Simulation summary

Formula; Symmetry; System; Theory; Remark; Surface energy [J/m²]
rhombohedral Mo2W3Ta2; No. 166; (0001) face, d_slab = 12.9 Å; GGA-PBEsol; -; 4.18
Hf5Fe4Al; P4/mmm; (110) surface, 8.8 Å film; r²SCAN; doubtful; 2.06
orthorhombic CoNbB2; No. 62; (010) face, d_slab = 6.3 Å; HISS; doubtful: it includes the strain energy of another functional's geometry; 3.70
tetragonal Ba4SbTe2Br; No. 139; (100) face, d_slab = 13.8 Å; HISS; doubtful: it includes the strain energy of another functional's geometry; 0.28
VNbO4; I41/a; (001) surface, 7.6 Å film; BEEF-vdW; doubtful: it includes the strain energy of another functional's geometry; 0.32
monoclinic Zn2Ca3Si4; No. 12; (010) face, d_slab = 6.1 Å; r2SCAN+rVV10; doubtful: the cell's symmetry or starting geometry may have kept it from a lower structure; 1.24
orthorhombic NiPtFe4; No. 47; (110) face, d_slab = 4.2 Å; HSE; doubtful: it includes the strain energy of another functional's geometry; 1.80
LaAg2Sn2; I4/mmm; (100) surface, 6.8 Å film; PET-OMAD-S (machine-learned potential); -; 0.94
orthorhombic AlGaNP; No. 26; (110) face, d_slab = 12.1 Å; GGA-PBEsol; -; 0.76
Co4Ni5; I4/mmm; (100) surface, 14.7 Å film; DFT-LDA; doubtful: it includes the strain energy of another functional's geometry; 3.32
rhombohedral IrKS2; No. 166; (11-20) face, d_slab = 7.4 Å; optB86b-vdW; doubtful: it includes the strain energy of another functional's geometry; 1.06
In3Ga2As3Sb2; Imm2; (100) surface, 6.5 Å film; PET-MAD-S 1.6 (machine-learned potential); -; 0.56
orthorhombic InSbSe3; No. 62; (100) face, d_slab = 10.1 Å; PBEsol+D3(BJ); doubtful: it includes the strain energy of another functional's geometry; 0.64
tetragonal magnesium boronitride; No. 123; (110) face, d_slab = 8.7 Å; optB88-vdW; doubtful: it includes the strain energy of another functional's geometry; 0.88
orthorhombic Cu6Ag; No. 71; (100) face, d_slab = 3.9 Å; EAM (force field); -; 1.39
tetragonal Cu4HfY; No. 123; (101) face, d_slab = 9.3 Å; AM05; doubtful: it includes the strain energy of another functional's geometry; 2.12